First-principles data

Formula & Symmetry & System & Theory & Calculated bandgap energy [eV] \\
\hline
Hf₂FeCoAl₈ & I4/mmm & - & r2SCAN meta-GGA & 0.00 \\
Al₅Sn & Cmmm & at the lattice parameters of Al₅Ge & r2SCAN meta-GGA & 0.00 \\